{"compound": "SrP2", "space_group": "P21/c", "system": "(001) surface, 5.9 Å film", "method": "r²SCAN", "surface energy [J/m²]": 0.57}
{"compound": "BaZnAlSi2", "space_group": "I-4m2, No. 119", "system": "neutral Ba monovacancy, 25-atom supercell", "method": "HISS", "density of states within about 0.4 eV of the Fermi level [states/eV per atom]": 0.213}
{"compound": "WNi2", "system": "thin (110)-oriented layer, ~11 Å thick ({111} of the parent cubic lattice), outermost Ni replaced by Pd", "method": "AM05", "density of states within about 0.2 eV of the Fermi level [states/eV per atom]": 0.715}
{"compound": "Mg3V2O8", "space_group": "R-3m, No. 166", "method": "HLE17", "onset of strong absorption (10 per μm) [eV]": 3.470, "reflectance at 589 nm [%]": 14.85, "refractive index at 589 nm": 2.254, "extinction coefficient at 589 nm": 0.000, "refractive index at 193 nm": 1.736, "extinction coefficient at 193 nm": 0.922}